First-principles data

Calculations on Mn4AlGe in Pmc2_1, orthorhombic with DFT-PBEsol yield a density of states within about 0.4 eV of the Fermi level of 0.922 states/eV per atom, a spin polarisation near the Fermi level of 15.88 % and a largest spin moment on one atom of 1.969 μB. Calculations on ZrFeNiPd3 in R3m with PET-OMat-S (machine-learned potential) (remark: doubtful: the cell and its end members may not have kept one structure) yield an energy of mixing from ZrFeNi4 and ZrFePd4 in the F-43m structure of -2.975 meV/atom. Calculations on a neutral Pd-on-In antisite (next to 3 Au and 6 Pd) in PdNiAuIn2 in P3m1 (30-atom cell, from the pure elements) with DFT-PBEsol yield a formation energy of 1.02 eV. With SOGGA, we obtain for the point defect Hf_W (site 3 of 3) in Ti5W3C4 in R3m, rhombohedral (1 in 12) (remark: doubtful: it includes the strain energy of another functional's geometry) a substitution energy of -0.77 eV.